C15 HoRh$_{2}$ was studied in r2SCAN, where its average Ho Bader charge equals 1.55 e and its average Rh Bader charge equals -0.78 e.